Computed values

compound  space group  case  method  computed band gap [eV]
Ti6Ni2N  C2/m  (100) surface, 15.1 Å film  HISS  0.00
(100)-oriented ScW surface  P4/nmm  11.2 Å film  DFT-r2SCAN  0.00
(10-10)-oriented Sr2Mg6Zn3 surface  P-62m  22.1 Å film  HSE12s  0.00
(101)-oriented Sc3Pt2In surface  P4/mmm  12.6 Å film  SG4  0.00
Co3RuCu2Al6  I4mm  -  DFT-r2SCAN  0.00
(001)-oriented LaRh4Sn6 surface  I-42m  9.6 Å film  r²SCAN+SOC  0.00
(010)-oriented Pd5NiGeSi2 surface  Amm2  5.6 Å film  HSE03  0.00
MgHgCd6S4Se4  Pm  -  DFT-HSE06  1.59
gadolinium vanadate  I4_1/amd  -  DFT-r2SCAN  3.31
Sc2Co3Ge  P63/mmc  -  AM05  0.00
Ta4MoCr  P4/mmm  -  HSE03  0.00
TaVO5  P4/n  -  DFT-HSE06  3.26